DFT results

LDA run on Au₃Te₄V in P4̄3m, cubic finished: mean atomic volume = 28.3 A^3/atom
PET-OMAD-S (machine-learned potential) run on GeSiSn in P3̄m1, trigonal, (0001)-plane biaxial strain: +4.5% finished: mean atomic volume = 27.0 A^3/atom
PBEsol run on OsPdSb in F4̄3m, cubic finished: mean atomic volume = 18.4 A^3/atom
r2SCAN run on C₃Ga₂Hf₅ in R3̄m, rhombohedral finished: mean atomic volume = 15.5 A^3/atom
HSEsol run on GaNb in Cmcm, orthorhombic finished: mean atomic volume = 16.0 A^3/atom
HSE06+D3(BJ) run on Br₄MgPb in P2/m, monoclinic finished: mean atomic volume = 29.8 A^3/atom
HSE06 run on AlAsGaIn₂N₃ in Pm, monoclinic finished: mean atomic volume = 15.5 A^3/atom
HSE06+D3 run on Br₂ClRh in C2/m, monoclinic finished: mean atomic volume = 25.5 A^3/atom
HSE06 run on CaGeP₂ in I4̄2d, tetragonal finished: mean atomic volume = 23.1 A^3/atom
GFN1-xTB (tight binding) run on GeSi2 in I41/amd finished: mean atomic volume = 22.8 A^3/atom
MACE-MPA-0 (machine-learned potential) run on HgPb2I3Cl in Cm finished: mean atomic volume = 54.3 A^3/atom
r2SCAN run on VAu4 in C2/m finished: mean atomic volume = 17.0 A^3/atom
SCAN run on AgMg₂Ni in Fm3̄m, cubic finished: mean atomic volume = 15.4 A^3/atom
PET-MAD-S 1.6 (machine-learned potential) run on GePb₃S₃Se in R3m, rhombohedral finished: mean atomic volume = 25.7 A^3/atom
HSE06 run on I₆K₂RbY in R3̄, rhombohedral finished: mean atomic volume = 50.7 A^3/atom
r2SCAN run on Co₁₀GeSi in C2/m, monoclinic finished: mean atomic volume = 11.1 A^3/atom